Computed values

When a dilute Re solute in ScHf5N4 in C2/m is calculated with r²SCAN, the heat of solution of Re is 2.05 eV, the heat of solution of Re at saturation is 2.81 eV and the change of volume by one atom of Re is -7.3 Å³.